Calculated properties

Formula; Space group; System; Functional; Remark; Result
zircon-type LuVO4; I41/amd; (101) surface, ending in Lu over 2 O, from the bulk band edges; r2SCAN; -; ionization potential 6.3 eV
Dy3CuGeSe7; P63, #173; V_Cu; DD-RSH-CAM; "further charges may be stable; 4f levels left out"; "transition level above valence band (+1/0) 0.39 eV; transition level below conduction band (+1/0) 1.89 eV; transition level above valence band (0/-1) 0.39 eV; transition level below conduction band (0/-1) 1.89 eV"